First-principles data

Zn3S2Se (Cmc21), (110) surface, 3.8 Å thick film; HSE12s; valence band maximum below the vacuum level: 6.95 eV
CsRbAuP (Ama2), (010) surface, 15.2 Å thick film; DFT-LDA; valence band maximum below the vacuum level: 0.91 eV
Ca2MgWN4 (Pmn21), (110) surface, 9.5 Å thick film; r2SCAN meta-GGA; valence band maximum below the vacuum level: 3.66 eV
MgAg2GeS4 (I-4), (100) surface, 5.6 Å thick film; HSE06 hybrid DFT; valence band maximum below the vacuum level: 6.33 eV
Mo2S3Te, V substituting for Mo (next to 4 S and 2 Te) in a sheet, 1 in 12; r2SCAN+rVV10 (remark: doubtful); valence band maximum below the vacuum level: 6.09 eV
Rb2NiH4 (I4/mmm), (100) surface, 5.9 Å thick film; GAM; valence band maximum below the vacuum level: 3.06 eV
AgNbSe3 (Cmcm), (100) surface, 3.5 Å thick film; r2SCAN+SOC; valence band maximum below the vacuum level: 6.00 eV
Hf2PtS3Se3, 2D sheet; HISS; valence band maximum below the vacuum level: 6.61 eV
trirutile-type MgBi2O6, (001) surface, 4.9 Å thick film; DFT (PBEsol); valence band maximum below the vacuum level: 6.61 eV
TaS2H (R3m), 2D sheet, 4L; SCAN (remark: doubtful); valence band maximum below the vacuum level: 6.50 eV
Sc2InN3 (Pmmn), (010) surface, 6.8 Å thick film; DFT (PBEsol); valence band maximum below the vacuum level: 3.98 eV
PbZnTe2 (P3m1), 2D sheet, 1 ML; DFT (PBEsol) (remark: doubtful); valence band maximum below the vacuum level: 5.53 eV